Computed values

r2SCAN meta-GGA gives Ca2Cu2US5 in C2/m, monoclinic a mean Bader charge (Ca) of 1.55 e, a mean Bader charge (Cu) of 0.46 e, a mean Bader charge (U) of 2.02 e and a mean Bader charge (S) of -1.21 e. r2SCAN meta-GGA gives clinopyroxene CaZnGe2O6 a mean Bader charge (Ca) of 1.64 e, a mean Bader charge (Zn) of 1.42 e, a mean Bader charge (Ge) of 2.45 e and a mean Bader charge (O) of -1.32 e. r2SCAN meta-GGA predicts that MgGa3 in I4/mmm, tetragonal has a mean Bader charge (Mg) of 1.57 e and a mean Bader charge (Ga) of -0.52 e. r²SCAN+rVV10 predicts that Rb5IBr4 in Immm, orthorhombic has a mean Bader charge (Rb) of 0.83 e, a mean Bader charge (I) of -0.81 e and a mean Bader charge (Br) of -0.84 e. r2SCAN meta-GGA gives CoNi3Ga4 in I4/mmm, tetragonal a mean Bader charge (Co) of -0.21 e, a mean Bader charge (Ni) of -0.36 e and a mean Bader charge (Ga) of 0.32 e. r2SCAN meta-GGA predicts that Pd8InGa2 in C2/m, monoclinic has a mean Bader charge (Pd) of -0.27 e, a mean Bader charge (In) of 0.79 e and a mean Bader charge (Ga) of 0.70 e. r2SCAN meta-GGA gives Cs2CaZn2O4 in C2/m, monoclinic a mean Bader charge (Cs) of 0.81 e, a mean Bader charge (Ca) of 1.55 e, a mean Bader charge (Zn) of 1.17 e and a mean Bader charge (O) of -1.37 e. r²SCAN+rVV10 gives C13H21NO2 in P-1, triclinic a mean Bader charge (C) of 0.14 e, a mean Bader charge (H) of 0.10 e, a mean Bader charge (O) of -1.29 e and a mean Bader charge (N) of -1.21 e. r2SCAN meta-GGA gives LaCu10In in Pmmm, orthorhombic a mean Bader charge (La) of 1.50 e, a mean Bader charge (Cu) of -0.20 e and a mean Bader charge (In) of 0.50 e. r2SCAN meta-GGA predicts that InSnF5 in Immm has a mean Bader charge (In) of 2.21 e, a mean Bader charge (Sn) of 1.72 e and a mean Bader charge (F) of -0.79 e. r²SCAN+rVV10 predicts that Rb2S2 in Immm has a mean Bader charge (Rb) of 0.81 e and a mean Bader charge (S) of -0.81 e. r2SCAN meta-GGA gives Y6Co2Bi in Immm, orthorhombic a mean Bader charge (Y) of 1.08 e, a mean Bader charge (Co) of -2.22 e and a mean Bader charge (Bi) of -2.07 e. r2SCAN meta-GGA gives SrMgSi2 in Pnma, orthorhombic a mean Bader charge (Sr) of 1.35 e, a mean Bader charge (Mg) of 1.51 e and a mean Bader charge (Si) of -1.43 e. r²SCAN+rVV10 gives C12H16O3S in P21, monoclinic a mean Bader charge (C) of 0.11 e, a mean Bader charge (H) of 0.06 e, a mean Bader charge (O) of -1.18 e and a mean Bader charge (S) of 1.31 e. r2SCAN meta-GGA gives Yb3CoSn6 in Cmcm a mean Bader charge (Yb) of 1.33 e, a mean Bader charge (Co) of -0.63 e and a mean Bader charge (Sn) of -0.56 e. r²SCAN+rVV10 predicts that S2BrCl in P1, triclinic has a mean Bader charge (S) of 0.20 e, a mean Bader charge (Br) of -0.14 e and a mean Bader charge (Cl) of -0.27 e. r2SCAN meta-GGA gives Na2SrV2O7 in R32, rhombohedral a mean Bader charge (Na) of 0.90 e, a mean Bader charge (Sr) of 1.69 e, a mean Bader charge (V) of 2.25 e and a mean Bader charge (O) of -1.14 e. r2SCAN meta-GGA predicts that FeCoNi2 in I4/mmm, tetragonal has a mean Bader charge (Fe) of 0.42 e, a mean Bader charge (Co) of 0.05 e and a mean Bader charge (Ni) of -0.23 e. r²SCAN+rVV10 gives Cs2PbBi in Pbcm, orthorhombic a mean Bader charge (Cs) of 0.66 e, a mean Bader charge (Pb) of -0.29 e and a mean Bader charge (Bi) of -1.03 e. r2SCAN meta-GGA predicts that DyNiGa in Pnma, orthorhombic has a mean Bader charge (Dy) of 1.48 e, a mean Bader charge (Ni) of -0.96 e and a mean Bader charge (Ga) of -0.52 e. r2SCAN meta-GGA gives Gd3In5 in Cmcm, orthorhombic a mean Bader charge (Gd) of 1.35 e and a mean Bader charge (In) of -0.81 e. r2SCAN meta-GGA predicts that ScMgPd in Cmcm, orthorhombic has a mean Bader charge (Sc) of 1.52 e, a mean Bader charge (Mg) of 1.37 e and a mean Bader charge (Pd) of -2.89 e. r2SCAN meta-GGA predicts that Cs3RbZn2Sn2 in Pm has a mean Bader charge (Cs) of 0.67 e, a mean Bader charge (Rb) of 0.71 e, a mean Bader charge (Zn) of -0.27 e and a mean Bader charge (Sn) of -1.09 e. r2SCAN meta-GGA predicts that Co5NiIr6 in Immm, orthorhombic has a mean Bader charge (Co) of 0.49 e, a mean Bader charge (Ni) of 0.25 e and a mean Bader charge (Ir) of -0.45 e. r²SCAN+rVV10 gives NaHgScCl6 in P-31c, trigonal a mean Bader charge (Na) of 0.89 e, a mean Bader charge (Hg) of 0.98 e, a mean Bader charge (Sc) of 2.03 e and a mean Bader charge (Cl) of -0.65 e. r2SCAN meta-GGA gives Ag3Au5 in Cmmm, orthorhombic a mean Bader charge (Ag) of 0.25 e and a mean Bader charge (Au) of -0.15 e. r²SCAN+rVV10 gives LiLaIn2Cl6 in C2/m, monoclinic a mean Bader charge (Li) of 0.92 e, a mean Bader charge (La) of 2.10 e, a mean Bader charge (In) of 0.81 e and a mean Bader charge (Cl) of -0.77 e. r2SCAN meta-GGA gives Ag3Br2F in Cmc21, orthorhombic a mean Bader charge (Ag) of 0.58 e, a mean Bader charge (Br) of -0.49 e and a mean Bader charge (F) of -0.77 e. r2SCAN meta-GGA predicts that SrNiRhAl5 in Imm2, orthorhombic has a mean Bader charge (Sr) of 1.34 e, a mean Bader charge (Ni) of -3.49 e, a mean Bader charge (Rh) of -4.03 e and a mean Bader charge (Al) of 1.23 e. r2SCAN meta-GGA predicts that Ag2Zn3Al4 in P3m1 has a mean Bader charge (Ag) of -0.33 e, a mean Bader charge (Zn) of -0.21 e and a mean Bader charge (Al) of 0.32 e. r2SCAN meta-GGA gives CuZrNS in R-3m, rhombohedral a mean Bader charge (Cu) of 0.50 e, a mean Bader charge (Zr) of 2.32 e, a mean Bader charge (N) of -1.69 e and a mean Bader charge (S) of -1.13 e. r2SCAN meta-GGA predicts that AgIn12Ga6 in R-3, rhombohedral has a mean Bader charge (Ag) of -0.31 e, a mean Bader charge (In) of 0.11 e and a mean Bader charge (Ga) of -0.17 e.